Calculations on the point defect Mo_Ga in alpha-GaN (charge +1, spin 1, about C3v symmetry, nucleus: Ga with 4 N at 1.93 to 1.98 Å, 3.24 Å from the atom with the most spin, mean of 6 alike) with HSE06 (remark: the isotropic part lacks core polarization) yield an isotropic ⁶⁹Ga hyperfine coupling a of 40.9 MHz and an axial ⁶⁹Ga hyperfine coupling b (A∥ = a + 2b) of 2.46 MHz. Calculations on the point defect Te_O in monoclinic Ga2O3 (charge +1, spin 1/2, on the O site with 3 Ga at a mean 1.91 Å, about Cs symmetry, nucleus: Ga with 6 O at 1.94 to 2.10 Å, 4.37 Å from the atom with the most spin, mean of 2 alike) with DD-PBE0 on HSE06 geometries (remark: this charge is never the stable one; the isotropic part lacks core polarization) yield an isotropic ⁶⁹Ga hyperfine coupling a of 17.6 MHz and an axial ⁶⁹Ga hyperfine coupling b (A∥ = a + 2b) of 2.47 MHz.